orthorhombic scandium cobalt germanide (Sc3Co4Ge4) (Immm) was studied in DFT (r2SCAN), where its net magnetization equals 0.0 μ_B/atom. Within DFT (PBE), ZrW4C5 (P63/mmc) is found to have a net magnetization of 0.0 μ_B/atom. trigonal gallium aluminum phosphide (GaAlP2) (P3m1) was studied in r2SCANh, where its net magnetization equals 0.0 μ_B/atom. Within DFT (r2SCAN), rhombohedral radium praseodymium oxide (Ra3Pr4O9) (R3) (remark: 4f moments left out) is found to have a net magnetization of 0.0 μ_B/atom. Ca2Fe2O5 (Pmmm) was studied in r2SCAN+U, where its net magnetization equals 0.0 μ_B/atom. Within r2SCAN+rVV10, NiZrF6 (R-3) is found to have a net magnetization of 0.0 μ_B/atom. CsCl-type LaTl was studied in DFT (r2SCAN), where its net magnetization equals 0.0 μ_B/atom. orthorhombic BaMgSiSe4 (Ama2) was studied in r2SCAN+rVV10, where its net magnetization equals 0.0 μ_B/atom. B1 neodymium monotelluride was studied in DFT (PBE) (remark: 4f moments left out), where its net magnetization equals 0.0 μ_B/atom. Within DFT (r2SCAN), rhombohedral Si3(PO4)N3 (R3m) is found to have a net magnetization of 0.0 μ_B/atom. Within r2SCAN+rVV10, rhombohedral RbTi(CO3)2 (R-3m) is found to have a net magnetization of 0.0 μ_B/atom. Within r2SCAN+rVV10, CsTl4BrF4 (Cmmm) is found to have a net magnetization of 0.0 μ_B/atom. tetragonal vanadium manganese silicide (V2MnSi2) (P4/mbm) was studied in DFT (r2SCAN), where its net magnetization equals 0.0 μ_B/atom. Within DFT (PBE), AlTi4N3 (P63/mmc) is found to have a net magnetization of 0.0 μ_B/atom. monoclinic SbAs3TeS5 (P21) was studied in r2SCAN+rVV10, where its net magnetization equals 0.0 μ_B/atom. triclinic Mg2Be5Se2I10 (P1) was studied in DFT (r2SCAN), where its net magnetization equals 0.0 μ_B/atom. Ba2CrRuO6 (P-3m1) was studied in DFT (r2SCAN), where its net magnetization equals 0.0 μ_B/atom. cubic silicon diphosphide was studied in DFT (r2SCAN), where its net magnetization equals 0.0 μ_B/atom. tetragonal silver gold indium telluride (AgAuIn2Te4) (P-42m) was studied in r2SCAN+rVV10, where its net magnetization equals 0.0 μ_B/atom. Within DFT (PBE), orthorhombic yttrium manganese sulfide (Y2MnS4) (Cmc21) is found to have a net magnetization of 0.0 μ_B/atom. Within DFT (PBE), hexagonal Sc-Ir-Ga compound Sc3Ir2Ga3 (P-6m2) is found to have a net magnetization of 0.0 μ_B/atom. Within r2SCAN+rVV10, hexagonal LaBr2F (P63/mmc) is found to have a net magnetization of 0.0 μ_B/atom. Within DFT (PBE), hexagonal strontium gallium silicide (SrGaSi) (P-6m2) is found to have a net magnetization of 0.0 μ_B/atom. tetragonal lanthanum gallium silicide (LaGaSi) (I41md) was studied in DFT (r2SCAN), where its net magnetization equals 0.0 μ_B/atom.